Task: estimate the r2SCAN result for BaSrFe2S6 (space group Fm-3m).
Answer: electronic density of states near the Fermi level (within about 0.2 eV) 0.522 states/eV per atom, degree of spin polarisation around E_F -31.64 % and largest local magnetic moment (spin contribution) 3.309 μ_B

Task: estimate the LDA result for Sn3Si5 (space group I-42m) (remark: without LO-TO splitting).
Answer: ω_max(Γ) 460 cm⁻¹